| compound | symmetry | functional | result |
|---|---|---|---|
| AgICl | C2/m | r2SCAN+rVV10 | mean Ag Bader volume 18.6 Å3; mean I Bader volume 37.6 Å3; mean Cl Bader volume 28.6 Å3 |
| LaFePoO6 | P-31c | r2SCAN+U | mean La Bader volume 19.5 Å3; mean Fe Bader volume 7.6 Å3; mean Po Bader volume 11.7 Å3; mean O Bader volume 15.0 Å3 |
| Pd2Se3 | Pmmn | r2SCAN+rVV10 | mean Pd Bader volume 18.4 Å3; mean Se Bader volume 26.8 Å3 |
| Li2P2S6 | C2/m | r2SCAN | mean Li Bader volume 4.1 Å3; mean P Bader volume 10.2 Å3; mean S Bader volume 30.6 Å3 |
| AgBiBr4 | P2/m | r2SCAN+rVV10 | mean Ag Bader volume 20.4 Å3; mean Bi Bader volume 21.8 Å3; mean Br Bader volume 35.7 Å3 |
| NH4Al(CO3)(OH)2 | Pnma | r2SCAN+rVV10 | mean N Bader volume 15.6 Å3; mean H Bader volume 2.1 Å3; mean Al Bader volume 3.2 Å3; mean C Bader volume 3.2 Å3; mean O Bader volume 14.9 Å3 |
| Ti6MoIr5 | Cmmm | r2SCAN | mean Ti Bader volume 9.0 Å3; mean Mo Bader volume 17.8 Å3; mean Ir Bader volume 21.4 Å3 |
| Ti2VB4 | Immm | r2SCAN | mean Ti Bader volume 9.5 Å3; mean V Bader volume 8.5 Å3; mean B Bader volume 9.3 Å3 |